With MACE-MPA-0 (machine-learned potential), we obtain for TaVSb2O10 (No. 8) (remark: doubtful: the cell and its end members may not have kept one structure) an energy relative to the composition-weighted average of TaSbO5 and VSbO5 in their Pm forms of -5.012 meV/atom.